Calculated properties

formula & space group & functional & formation energy per atom [eV atom⁻¹] \\
\hline
CmIrH$_{6}$ & R$\bar{3}$m & r2SCAN & -0.50 \\
Rh$_{2}$PdSe$_{4}$ & C2/m & r2SCAN & -0.43 \\